single Mg adatom on bare CoSi2(111), ending in a Si-Co-Si trilayer / r²SCAN+rVV10 / minimum adatom–Si distance in the ground-state adsorption geometry 2.61 Å / adsorption height at the most stable site, measured from the clean surface's topmost atom 1.25 Å / Bader charge at the most stable site 1.54 e / adatom local spin magnetic moment, magnitude, by Hirshfeld analysis at the energetically most favorable site 0.00 μ_B
individual vanadium atom on otherwise adsorbate-free NiSi(010) (Pnma indexing, smallest lattice constant b) / r²SCAN+rVV10 (remark: the adatom is metastable, as it's lower once it enters or rearranges the surface; probably depends on the cell's size; functionals disagree on its spin; the thin slab distorts; the surface is metastable, as it has a lower form) / minimum adatom–Si distance in the ground-state adsorption geometry 2.43 Å / adsorption height at the most stable site, measured from the clean surface's topmost atom 0.78 Å / Bader charge at the most stable site 0.94 e / adatom local spin magnetic moment, magnitude, by Hirshfeld analysis at the energetically most favorable site 2.23 μ_B